{"compound": "WO3", "space_group": "P4/nmm", "method": "a calculation of effective masses (r2SCAN on HSE06's structure, without spin-orbit coupling)", "remark": "or more", "m*e along the heaviest axis [mₑ]": 50, "mh* along the heaviest direction [mₑ]": 50, "experiment": "WO3 (P21/c): electron mass 0.9 m_e (298 K, approximate value)"}
{"compound": "LaIn2I5", "space_group": "No. 38", "method": "a calculation of effective masses (r2SCAN on HSE06+D3's structure, without spin-orbit coupling)", "remark": "or more", "m*e along the heaviest axis [mₑ]": 50, "mh* along the heaviest direction [mₑ]": 50}
{"compound": "Ca4SnS5", "space_group": "No. 139", "method": "a calculation of effective masses (r2SCAN on HSE06's structure, without spin-orbit coupling)", "remark": "or more", "m*e along the heaviest axis [mₑ]": 50, "mh* along the heaviest direction [mₑ]": 50}
{"compound": "Li2BaTa2O7", "space_group": "No. 139", "method": "r²SCAN", "remark": "or more", "m*e along the heaviest axis [mₑ]": 50}
{"compound": "TlNbOCl4", "space_group": "No. 5", "method": "r2SCAN+rVV10", "remark": "or more", "m*e along the heaviest axis [mₑ]": 50}
{"compound": "Ruddlesden-Popper strontium orthotitanate", "method": "r2SCAN+rVV10", "remark": "or more", "m*e along the heaviest axis [mₑ]": 50}
{"compound": "ordered W0.5Mo0.5O3", "space_group": "No. 99", "method": "r2SCAN+D4", "remark": "or more", "m*e along the heaviest axis [mₑ]": 50, "mh* along the heaviest direction [mₑ]": 50}
{"compound": "KBa2Ta3O10", "space_group": "No. 38", "method": "r²SCAN", "remark": "or more", "m*e along the heaviest axis [mₑ]": 50, "mh* along the heaviest direction [mₑ]": 50}